Simulation summary

Task: estimate the PBEsol result for K2NiF4-type calcium orthosilicate (+2.4% [110] uniaxial strain, lateral dimensions fixed).
Answer: total (electronic + ionic) dielectric constant 18.3

Task: estimate the HSE06 result for Ga3 Ti4 in P6/mmm, hexagonal.
Answer: calculated energy gap 0.00 eV

Task: estimate the r2SCAN result for ordered ScTe0.5S0.5 in R3m, rhombohedral (+2% (11-20) biaxial strain).
Answer: minimum optical phonon frequency ω_min at the Γ point (imaginary modes negative) 131.5 cm^-1

Q: What does r2SCAN give for As2 Si2 Ta1 Ti1 in P4mm, tetragonal?
A: The density of states N(E) averaged over approximately E_F ± 0.2 eV is 0.261 states/eV per atom, the orientationally averaged unscreened plasma frequency is 3.642 eV, the basal-plane Drude plasma energy ħω_p is 4.202 eV, the Drude plasma energy ħω_p along the c axis is 2.114 eV, the bulk resistivity × MFP, directional mean is 20.66 10⁻¹⁶ Ω m² and the basal-plane ρλ is 15.69 10⁻¹⁶ Ω m².